Simulation summary

Within B3LYP-D4/C-PCM, the first transition state in the aqueous cleavage of the Ti-N bond of Ti(NH2)3-NHTi(NH2)3 (a cluster model of a nitrogen-rich nitride of Ti) by H3PO4 (3 further explicit waters, etchant at 1 mol/L, a path on which the metal first binds the new group; at this point: Ti-O forms) is found to have a Ti(central)–N(leaving) bond length of 2.051 Å, an absolute value of the imaginary frequency of 77 1/cm, a length of the forming Ti–O bond of 3.304 Å and a ∠(incoming group···central atom–leaving group) of 62 °.

Within r2SCAN on HSE06 geometries, Al(i) in Si (charge +2, spin 1/2, about Td symmetry, nucleus: Si with 4 Si at 2.35 to 2.36 Å, 4.85 Å from the atom with the most spin, mean of 4 alike) is found to have a site spin magnetisation (Voronoi-cell integration) of 0.053 electrons.

the overall reaction Ni(CH2CHCH2)2(g) + 2 SiH4(g) = NiSi2(s) + 3 C2H2(g) + 6 H2(g) was studied in rev-vdW-DF2 (remark: this method missed its lab check, putting depositions too far uphill), where its electronic energy of reaction equals 4.76 eV, its ΔrG at 200 °C, pi = 1 bar for every gas equals 0.39 eV, its ΔrG at 300 °C, pi = 1 bar for every gas equals -0.38 eV and its ΔrG at 400 °C, pi = 1 bar for every gas equals -1.16 eV.

Within harmonic transition-state theory on r2SCAN+rVV10//rev-vdW-DF2, the reaction RuCp2* + H* → Ru(Cp)* + CpH* on Ru(10-15) (remark: the same calculation in rev-vdW-DF2 missed its lab check on barriers; only an estimate, as no saddle converged) is found to have a log10(kf/s⁻¹) at 200 °C, per site at unit coverages of -2.7, a log10(kf/s⁻¹) at 300 °C, per site at unit coverages of 0.1, a log10(kf/s⁻¹) at 400 °C, per site at unit coverages of 2.2 and a log10(k_rev/s⁻¹) at 300 °C, per site at unit coverages of -9.2.

the gas-phase reaction Hf(iPr)(NMe2)3 → Hf(NMe2)3 + iPr was studied in a collision-limit estimate on r2SCAN-D4//PBE0-D3(BJ) (remark: not checked against measurements), where its maximum possible log10 k∞ at 200 °C, k∞ in s⁻¹ equals -8.9, its maximum possible log10 k∞ at 300 °C, k∞ in s⁻¹ equals -3.9 and its maximum possible log10 k∞ at 400 °C, k∞ in s⁻¹ equals -0.4.

a single Au atom adsorbed on W(110) was studied in transition-state theory on r2SCAN+rVV10 (remark: this method missed its lab check on barriers), where its single-path hopping rate in the most favourable direction at 25 °C equals 3.8e+07 s⁻¹, its single-path hopping rate in the most favourable direction at 100 °C equals 2.9e+08 s⁻¹, its single-path hopping rate in the most favourable direction at 250 °C equals 2.9e+09 s⁻¹ and its single-path hopping rate in the most favourable direction at 400 °C equals 1e+10 s⁻¹.

Within r2SCAN, an In atom (neighbours O at 2.02, 2.07, 2.14, 2.18 and 2.28 Å; nearest metal Zn at 3.03 Å; 2.74 Å from the defect) at an O vacancy holding one H (charge 0; as H on metal; the missing O was bonded to 2 In and 1 Ga; nearest metals Ga at 2.1 Å, Ga at 2.3 Å, In at 2.5 Å, In at 2.7 Å and In at 3.4 Å) in glassy InGaZnO4 (remark: a learned potential made the glass; it may ionize in a larger cell; this form is never the stable one in HSE06) is found to have a s-orbital spin population in the atom's PAW sphere of 0.007 electrons, a l = 1 projected spin population in the atom's PAW augmentation sphere of 0.003 electrons and a d-projected spin population within the atomic PAW sphere of 0.001 electrons.

A Si atom (in C4H13N2Si; bonded to H and 2 N, and to O of the surface) of the adsorbed product of the step O-H* + SiH(NMe2)3 → O-SiH(NMe2)2* + HNMe2 on α-Al2O3 (0001) (hydroxylated, bridging OH: 15.3 nm⁻²) (coverage 0.73 per nm²) was studied in r2SCAN+rVV10 (remark: the product may have lower forms), where its bond distance R(Si–H) equals 1.47 Å, its smallest bonded Si–N distance equals 1.74 Å, its distance from Si to its farthest bonded N neighbor equals 1.76 Å, its adsorbate–surface Si–O bond length equals 1.63 Å and its vertical position with respect to the top non-H surface atom prior to adsorption equals 1.8 Å.

Within r2SCAN with HSE06 band edges, Mn(Al) in AlAs (remark: this method missed its lab check on levels) is found to have a zero-phonon line energy E_ZPL for capture of an electron by the defect with charge 0 of 1.38 eV, a lattice relaxation energy for electron capture by the 0 charge state of 0.17 eV, a ⟨ħω⟩ (e⁻ capture, initial q = 0) of 40 meV, a lower limit of the Huang-Rhys parameter for electron capture at q = 0 of 4.2, a classical activation energy for non-radiative electron capture by a centre of charge 0 of 2.22 eV and a full width at half maximum of the emission band at 300 K for electron capture at charge 0 of 0.24 eV.

La(Y) in cubic Y2O3 (on the 8a site with 6 O neighbours at a mean 2.28 Å) was studied in HSE06 (remark: the carriers may be the host's own; a charge may not be stable), where its 300 K emission peak width (FWHM) for capture of a VBM hole by the -1 charge state equals 0.67 eV.

the reaction SiHOC(CH3)(CHC(CH3)(O))* → SiOC(CH3)(CHC(CH3)(O))* + H* on Mo(321) was studied in harmonic transition-state theory on optB88-vdW//rev-vdW-DF2 (remark: the same calculation in rev-vdW-DF2 missed its lab check on barriers), where its lg(k_fwd/s⁻¹) at 200 °C equals 12.9, its lg(k_fwd/s⁻¹) at 300 °C equals 13.0, its lg(k_fwd/s⁻¹) at 400 °C equals 13.0 and its log10(k_rev/s⁻¹) at 300 °C, per site at unit coverages equals 6.9.

Ir [Fm-3m] (under a constant hydrostatic tension of 2 GPa, in tension along [111], other stresses relaxed, stress and strain counted from the hydrostatic state) was studied in PBEsol (remark: past the first instability in r2SCAN), where its Cauchy stress at 22.5% tensile strain equals 48.3 GPa.

Sc(Hf) in HfZrO4 [Pc] (polar orthorhombic phase, Hf and Zr in alternate (001) planes, charge -1) was studied in r2SCAN (remark: such values missed their lab check, which had only other elements), where its initial-state Zr 3d core-level binding-energy shift relative to the perfect crystal, averaged over 3 atoms 3.4 Å from the defect center equals -0.19 eV, its initial-state shift in Zr 3d core-electron binding energy (ΔCEBE) from its perfect-crystal value, for a single atom 3.5 Å from the defect center equals -0.19 eV and its initial-state shift in Zr 3d core-electron binding energy (ΔCEBE) from its perfect-crystal value, for a single atom 3.7 Å from the defect center equals -0.22 eV.

Within transition-state theory on rev-vdW-DF2//r2SCAN+rVV10, butanethiol adsorbed on TiN(111), with a full layer of NH in the places of the next N (0.93 nm² cell, gas at 10 Pa) (remark: not checked against measurements) is found to have a log10 of the equilibrium site occupancy (fraction of sites) by the intact molecule at 250 °C, neglecting reactions of -8.8.

the gas-phase dissociation Zr(OMe)4(NH3)⁺ → Zr(OMe)4 + NH3⁺ was studied in ωB97M-V//ωB97X-D3(BJ) (remark: not checked against measurements), where its dissociation energy at 0 K equals 2.55 eV.

the gas-phase dissociation Si(OH)(OEt)3⁺ → Si(OEt)3⁺ + OH was studied in ωB97M-V//ωB97X-D3(BJ) (remark: not checked against measurements), where its dissociation energy at 0 K equals 2.21 eV.

the gas-phase reaction Ag(hfac)(py) → Ag(hfac) + pyridine (hfac: hexafluoroacetylacetonato, py: pyridine) was studied in PBE0-D3(BJ) (remark: not checked against measurements), where its bond dissociation enthalpy, ΔH_298 equals 118.3 kJ/mol and its ΔS(298 K, 1 bar) for the reaction equals 160 J/(mol K).

Within r2SCAN+rVV10//rev-vdW-DF2, the splitting of surface-bound AlH(CH3CH(CH3)O) into surface-bound AlH and CH3CH(CH3)O fragments on the Al-terminated (110) face of Al3Ti (remark: this method puts whole depositions too far uphill) is found to have a reaction energy for separately adsorbed reactants and products of 0.44 eV.

Within RPBE on rescaled r2SCAN geometries, a free-standing 0.19 nm thick (100) film of Rh [Fm-3m] (1 atomic layer, 300 K, current along [011]) (remark: not checked against measurements) is found to have a ballistic-limit G/W of 6.35 G₀/nm, a ballistic conductance per unit cross-sectional area of 2.56 ×10¹⁵ S/m², a ballistic conductance per unit area relative to bulk of 1.13, a fraction of bulk conductivity at the same constant scattering time of 1.14 and a majority-spin fraction of the ballistic conductance of 33 %.

the Σ79 (11 1 6)[11-2] symmetric tilt grain boundary in bcc Ta was studied in LAK + Landauer transport (remark: the same calculation in r2SCAN missed its lab check), where its area-normalized resistance equals 0.892 fΩ m², its ⟨R⟩, average electron reflection probability equals 59.6 % and its ballistic Landauer conductance per unit area equals 0.6681 ×10¹⁵ S/m².

Within LAK with a full core hole on r2SCAN geometries, an O atom (neighbours Zn at 1.91 Å (which has 4 O), Zn at 1.91 Å (4 O), In at 2.04 Å (5 O)) in amorphous In-Ga-Zn oxide (In:Ga:Zn = 5:1:6) (defect-free, quenched sample 3, 1 eV broadening, energy scale calibrated to ZnO's measured peak) (remark: not checked against measurements; a learned potential made the glass) is found to have a peak absorption cross section at the oxygen K edge (1st peak out of 2) of 1.06 Mb and a σ_abs at O K-edge peak 2 of 2 of 0.43 Mb.

Within r2SCAN+rVV10, a wurtzite Al0.67Sc0.33N(0001) film sandwiched between V-terminated VN(111) electrodes under short-circuit conditions (8 cation planes thick, ordered alloy with zigzag chains of the rarer cation, rock-salt VN strained to fit the film, abrupt single-domain model) (remark: not checked against measurements; an electrode reconstructed) is found to have an out-of-plane electric field in the film (negative when opposite to the polarization) of 4.6 MV/cm.

Within ωB97M-V/SMD//B3LYP-D4, H3PO4 + GeF3(OSiH3) → P(O)(OH)2(OGeF3) + SiH3(OH) (in water) (undissociated molecules at 1 mol/L in pure water, no explicit solvent) (remark: checked against only a few measurements) is found to have a ΔG_rxn at 25 °C of 19.2 kJ/mol and a reaction electronic energy of 16.3 kJ/mol.

Within r2SCAN+rVV10, wurtzite AlN with Nd on 16.7% of the cation sites (stress-free, one quasi-random Al40Nd8N48 cell) is found to have an effective coordination number of aluminum of 3.9, a mean bond length at Al sites of 1.912 Å, an effective coordination number of neodymium of 4.1, a mean bond length at Nd sites of 2.293 Å, an effective coordination number of nitrogen of 3.5 and a mean bond length at N sites of 1.924 Å.